Compound & Symmetry & System & Theory & Remark & ΔE_sub [eV] \\
\hline
Y2Pd9Te & P4/mmm & Zr substituting for Y, 1 in 4 & BEEF-vdW & doubtful: it includes the strain energy of another functional's geometry & 0.28 \\
copper(I) tetracyanoborate & #215 & Ti substitutional on Cu, site fraction 1/4 & DFT-HSE06 & doubtful: it includes the strain energy of another functional's geometry & -0.41 \\
arsenic triselenide & #12 & Ru substitutional on As (6-fold site), site fraction 1/12 & DFT (LDA) & doubtful: it includes the strain energy of another functional's geometry & -0.06 \\
Al₂Cu₂STe₃ & #5 & Cl substitutional on S, site fraction 1/4 & r²SCAN+D4 & doubtful: it includes the strain energy of another functional's geometry & 2.04 \\
tantalum disilicide & #151 & vanadium substitutional on Si, site fraction 1/18 & DFT-r2SCAN & - & 1.27 \\
PdTe₅ & #10 & Mn substitutional on Pd, site fraction 1/4 & DFT-PBEsol & - & 0.80 \\
Mn₂Ge & #194 & As substitutional on Mn (11-fold site), site fraction 1/24 & r²SCAN+rVV10 & doubtful: it includes the strain energy of another functional's geometry & 1.91 \\
ordered Hf₀.₆Ti₀.₄N & #139 & Ta substitutional on Hf (site 2 of 2), site fraction 1/15 & r²SCAN+rVV10 & doubtful: it includes the strain energy of another functional's geometry & 1.55 \\
Bi₂AuPd₃Sb₆ & #148 & Sn substitutional on Bi, site fraction 1/8 & DFT-PBEsol & - & -0.20 \\
AlGa₂NP₂ & #8 & In substitutional on Ga (site 1 of 4), site fraction 1/12 & OFR2 & doubtful: it includes the strain energy of another functional's geometry & 0.22 \\
Sr2ZrGeO6 & Fm-3m & Sn substituting for Ge, 1 in 4 & PET-OMat-S (machine-learned potential) & - & 0.74 \\
Au₆NiMg & #123 & Co substitutional on Ni, site fraction 1/4 & DFT-r2SCAN & doubtful & 0.04 \\